Relaxed structures from a DFT study of these cases:
- MoCl5 adsorbed on a full inhibitor layer of ethanol (bound by EtOH + OH* → C2H5O* + H2O; 4.5 per nm²) on hydroxylated monoclinic ZrO2(-111), with 4.5 bridging OH per nm²
- the reaction [C2H5O]* + MoCl5 → Cl* + [C2H5O]MoCl4 at a full inhibitor layer of ethanol (bound by EtOH + OH* → C2H5O* + H2O; 4.5 per nm²) on hydroxylated monoclinic ZrO2(-111), with 4.5 bridging OH per nm²
- the reaction MoCl5 → MoCl4* + Cl* at a full inhibitor layer of ethanol (bound by EtOH + OH* → C2H5O* + H2O; 4.5 per nm²) on hydroxylated monoclinic ZrO2(-111), with 4.5 bridging OH per nm²
- MoCl5 adsorbed on a full inhibitor layer of ethanol (bound by EtOH + OH* → C2H5O* + H2O; 4.5 per nm²), less one molecule per cell, on hydroxylated monoclinic ZrO2(-111), with 4.5 bridging OH per nm²
- the reaction O-H* + MoCl5 → O-MoCl4* + HCl at a full inhibitor layer of ethanol (bound by EtOH + OH* → C2H5O* + H2O; 4.5 per nm²), less one molecule per cell, on hydroxylated monoclinic ZrO2(-111), with 4.5 bridging OH per nm²
- the reaction MoCl5 → MoCl4* + Cl* at a full inhibitor layer of ethanol (bound by EtOH + OH* → C2H5O* + H2O; 4.5 per nm²), less one molecule per cell, on hydroxylated monoclinic ZrO2(-111), with 4.5 bridging OH per nm²
- the reaction [C2H5O]* + MoCl5 → Cl* + [C2H5O]MoCl4 at a full inhibitor layer of ethanol (bound by EtOH + OH* → C2H5O* + H2O; 4.5 per nm²), less one molecule per cell, on hydroxylated monoclinic ZrO2(-111), with 4.5 bridging OH per nm²

They can include metastable forms and reference structures, such as a clean host or a free molecule. Learned potentials proposed many of the starting structures, and made any amorphous part.

A slab (C10Cl5H32MoO78Zr36, net moment 1 μB), relaxed in r2SCAN+rVV10 with the first 45 atoms held:
162
Lattice="11.9703 0 0 -4.9808 11.1149 0 0 0 27.5" pbc="T T F"
H 0.136 2.003 6.001
H 6.455 5.707 6.001
H 0.808 9.414 6
H 7.439 2.711 6.131
H 1.79 6.416 6.131
H -3.862 10.115 6.135
O -0.314 2.757 6.399
O 6.005 6.461 6.4
O 0.357 10.167 6.4
O 7.946 3.331 6.665
O 2.297 7.037 6.664
O -3.355 10.739 6.665
O 10.665 0.424 7.316
O 5.014 4.129 7.315
O -0.636 7.834 7.316
O 4.149 0.677 7.63
O 8.146 0.699 7.563
Zr 9.684 2.355 7.648
O -1.501 4.382 7.631
O 2.496 4.404 7.561
Zr 4.033 6.059 7.648
O -3.155 8.109 7.562
O 4.819 8.087 7.63
Zr -1.617 9.764 7.647
Zr 3.741 2.632 8.046
Zr -1.91 6.337 8.046
Zr 4.411 10.042 8.046
Zr 6.226 0.108 8.101
Zr 0.575 3.813 8.1
Zr 6.894 7.518 8.101
O 1.751 2.014 8.175
O 8.07 5.719 8.178
O 2.42 9.424 8.178
Zr 0.501 0.4 8.405
Zr 6.821 4.106 8.405
Zr 1.17 7.811 8.405
O 5.89 2.14 8.743
O 0.24 5.845 8.743
O 6.559 9.55 8.743
O -0.659 2.231 9.026
O 5.661 5.936 9.027
O 0.01 9.641 9.027
O 8.57 3.07 9.241
O 2.919 6.775 9.241
O -2.731 10.48 9.241
O 3.801 3.021 9.981
O -1.863 6.703 9.988
O 4.461 10.411 9.991
O 6.679 0.174 10.318
O 1.028 3.9 10.305
O 7.348 7.602 10.32
O 0.241 0.308 10.539
O 6.56 4.027 10.54
O 0.919 7.726 10.545
Zr -0.098 5.735 10.843
Zr 5.558 2.03 10.855
Zr 6.226 9.445 10.85
O 4.254 0.462 11.039
O 4.916 7.875 11.05
Zr -0.273 2.325 11.135
O -1.405 4.173 11.056
Zr 6.047 6.039 11.166
Zr 0.392 9.741 11.179
Zr 8.608 3.543 11.268
Zr 2.972 7.263 11.277
Zr -2.677 10.96 11.258
O 9.741 1.729 11.415
O 4.1 5.441 11.44
O -1.567 9.141 11.391
Zr 8.417 0.161 11.594
Zr 2.783 3.858 11.564
Zr -2.876 7.573 11.589
O 1.797 1.87 11.857
O 8.1 5.568 11.896
O 2.453 9.268 11.917
O 7.291 1.991 12.065
O 1.656 5.699 12.1
O -3.996 9.4 12.118
O 4.532 2.912 12.444
O -1.081 6.674 12.417
O 5.229 10.338 12.436
O -0.195 2.778 13.141
O 6.107 6.556 13.206
O 0.429 10.159 13.221
O -2.302 11.066 13.4
O 8.944 3.627 13.45
O 3.281 7.338 13.487
O 8.087 0.06 13.691
O 2.467 3.75 13.665
O -3.203 7.431 13.689
Zr 1.549 1.756 14.019
Zr 7.847 5.464 14.048
Zr 2.173 9.178 14.074
O 6.519 3.925 14.228
O 0.287 0.166 14.283
Zr 2.081 5.733 14.292
Zr -3.514 9.483 14.335
Zr 7.69 2.068 14.371
Zr 4.546 3.314 14.403
Zr -1.073 6.933 14.376
Zr 5.264 10.726 14.376
O 0.089 5.124 14.462
O 0.97 7.525 14.538
O 5.722 1.505 14.716
Zr -1.272 3.534 14.654
Zr 5.089 7.307 14.777
O -1.464 8.902 14.786
O 6.516 8.933 14.827
Zr -0.682 10.974 14.801
O 9.817 1.569 14.865
O 4.099 5.343 14.923
O 4.024 9.188 15.03
O 3.287 1.782 15.143
O -2.329 5.405 15.149
O 0.369 2.545 15.663
O 6.816 6.382 15.763
O 1.081 10.071 15.752
O -2.596 10.53 16.048
O 7.957 2.706 16.254
H 8.345 7.647 16.372
H 1.971 0.165 16.487
H 7.281 0.317 16.745
Cl 1.705 4.861 16.84
C 7.65 6.902 16.803
H 0.034 0.905 16.868
H 6.778 4.283 16.87
C 0.257 1.98 16.962
C 1.581 10.631 16.968
H 0.421 8.225 17.147
H 6.158 2.679 17.244
C 7.079 3.279 17.194
H 8.278 6.084 17.17
H -0.247 6.573 17.18
Cl 3.63 7.545 17.222
H 4.904 0.89 17.275
H 10.151 2.504 17.257
H 1.22 2.095 17.476
H 2.118 9.853 17.52
H 6.328 8.409 17.616
C -0.849 2.657 17.743
C 5.415 0.068 17.793
H -0.64 3.725 17.846
C 0.033 7.437 17.804
C 6.894 7.535 17.943
H -1.879 8.356 18
H -0.3 10.406 18.012
H 6.203 6.826 18.399
H 8.609 3.973 18.548
Cl 4.408 4.619 18.464
C 7.717 3.343 18.568
O 1.098 6.998 18.621
H 5.774 0.479 18.738
C -1.13 7.901 18.654
H 7.606 7.859 18.705
H -0.927 2.245 18.751
Mo 2.594 5.997 18.835
H 8.017 2.346 18.901
H -1.578 7.066 19.193
H 7.02 3.758 19.297
H -0.806 8.649 19.377
Cl 1.602 4.426 20.206
Cl 3.576 7.116 20.571

A slab (C8ClH27O77Zr36), relaxed in r2SCAN+rVV10 with the first 45 atoms held:
149
Lattice="11.9703 0 0 -4.9808 11.1149 0 0 0 27.5" pbc="T T F"
H 0.136 2.003 6.001
H 6.455 5.707 6.001
H 0.808 9.414 6
H 7.439 2.711 6.131
H 1.79 6.416 6.131
H -3.862 10.115 6.135
O -0.314 2.757 6.399
O 6.005 6.461 6.4
O 0.357 10.167 6.4
O 7.946 3.331 6.665
O 2.297 7.037 6.664
O -3.355 10.739 6.665
O 10.665 0.424 7.316
O 5.014 4.129 7.315
O -0.636 7.834 7.316
O 4.149 0.677 7.63
O 8.146 0.699 7.563
Zr 9.684 2.355 7.648
O -1.501 4.382 7.631
O 2.496 4.404 7.561
Zr 4.033 6.059 7.648
O -3.155 8.109 7.562
O 4.819 8.087 7.63
Zr -1.617 9.764 7.647
Zr 3.741 2.632 8.046
Zr -1.91 6.337 8.046
Zr 4.411 10.042 8.046
Zr 6.226 0.108 8.101
Zr 0.575 3.813 8.1
Zr 6.894 7.518 8.101
O 1.751 2.014 8.175
O 8.07 5.719 8.178
O 2.42 9.424 8.178
Zr 0.501 0.4 8.405
Zr 6.821 4.106 8.405
Zr 1.17 7.811 8.405
O 5.89 2.14 8.743
O 0.24 5.845 8.743
O 6.559 9.55 8.743
O -0.659 2.231 9.026
O 5.661 5.936 9.027
O 0.01 9.641 9.027
O 8.57 3.07 9.241
O 2.919 6.775 9.241
O -2.731 10.48 9.241
O 3.802 3.029 9.977
O -1.855 6.725 9.984
O 4.47 10.432 9.993
O 6.684 0.178 10.314
O 1.028 3.9 10.298
O 7.351 7.605 10.319
O 0.243 0.314 10.539
O 6.56 4.024 10.539
O 0.917 7.73 10.55
Zr 5.562 2.026 10.848
Zr -0.098 5.735 10.841
Zr 6.225 9.448 10.854
O 4.249 0.461 11.013
O -1.411 4.164 11.012
O 4.912 7.882 11.02
Zr -0.275 2.333 11.131
Zr 6.043 6.041 11.154
Zr 0.397 9.746 11.186
Zr 8.611 3.543 11.271
Zr 2.967 7.274 11.274
Zr -2.674 10.966 11.255
O 9.757 1.73 11.447
O 4.102 5.448 11.441
O -1.556 9.133 11.428
Zr 8.419 0.161 11.598
Zr 2.778 3.87 11.559
Zr -2.879 7.568 11.586
O 1.786 1.88 11.859
O 8.097 5.567 11.889
O 2.466 9.29 11.911
O 7.297 1.986 12.067
O 1.656 5.697 12.084
O -3.994 9.41 12.115
O 4.52 2.899 12.425
O -1.147 6.559 12.429
O 5.229 10.324 12.456
O -0.162 2.895 13.146
O 6.125 6.602 13.178
O 0.459 10.255 13.2
O -2.299 11.093 13.391
O 8.971 3.633 13.456
O 3.34 7.364 13.455
O 8.131 0.079 13.714
O 2.466 3.782 13.667
O -3.201 7.452 13.696
Zr 1.571 1.788 14.016
Zr 7.87 5.476 14.038
O 0.904 7.589 14.09
Zr 2.189 9.189 14.078
O 6.548 3.92 14.183
O 0.277 0.216 14.27
Zr 2.093 5.789 14.292
Zr -3.519 9.509 14.321
Zr 7.707 2.081 14.387
Zr 4.572 3.317 14.368
Zr -1.064 6.978 14.366
Zr 5.265 10.741 14.397
O 5.739 1.507 14.718
Zr -1.239 3.571 14.666
Zr 5.069 7.304 14.723
O 0.173 5.218 14.752
O -1.464 8.931 14.776
O 6.525 8.957 14.832
Zr -0.666 10.992 14.774
O 9.84 1.627 14.934
O 4.15 5.307 14.868
O 3.302 1.802 15.142
O -2.327 5.412 15.14
O 4.041 9.189 15.092
O 0.445 2.618 15.682
O 6.766 6.331 15.713
O 1.076 10.037 15.715
O -2.625 10.554 16.029
O 7.816 2.655 16.314
H 1.925 0.188 16.453
Cl 2.523 6.944 16.58
H 8.054 7.636 16.683
H 6.468 4.132 16.817
H 7.189 0.201 16.884
H -0.058 1.06 16.94
C 7.356 6.815 16.913
C 0.294 2.104 16.989
C 1.567 10.429 16.996
H 5.952 2.469 17.155
C 6.822 3.149 17.169
H 10.264 2.868 17.316
H 7.945 6.01 17.365
H 5.737 8.151 17.435
H 2.172 9.613 17.401
H 4.783 0.459 17.534
H 1.272 2.112 17.489
C -0.706 2.942 17.764
H -0.384 3.986 17.792
C 6.282 7.3 17.863
C 0.404 10.74 17.917
H -0.247 9.87 18.024
H 5.566 6.502 18.073
C 7.34 3.269 18.591
H 8.192 3.953 18.63
H -0.807 2.589 18.792
H 6.717 7.637 18.806
H 0.761 11.038 18.905
H 7.671 2.295 18.958
H 6.562 3.648 19.258
